DFT results

| formula | space group | theory | result |
|---|---|---|---|
| Heusler Ni2CuSn | - | DFT-r2SCAN | wavenumber of the most intense Raman band 161 cm⁻¹ |
| La2GeMoO8 | I-4 | DFT-r2SCAN | wavenumber of the most intense Raman band 901 cm⁻¹; % of total integrated Raman intensity in the dominant peak 45; absolute Raman scattering efficiency of the strongest line 700 ×10⁻⁹ per cm per sr; sum of the scattering efficiencies of all Raman lines 1500 ×10⁻⁹ per cm per sr; average ion-clamped dielectric constant 4.29 |